* tetragonal Cu₂ZnGeTe₄ (I4̄2m): rev-vdW-DF2 theoretical electronic band gap 0.00 eV
* monoclinic NaAlSe₂ (C2): HSE06 theoretical electronic band gap 3.67 eV
* Ca2Sn3O8 (C2/m), +2% uniaxial strain along [010]: r2SCAN theoretical electronic band gap 3.19 eV
* trigonal In₂Ga₂NSb₃ (P3m1), +3.6% shear, axes [112̄0] and [0001]: HSE06 theoretical electronic band gap 0.00 eV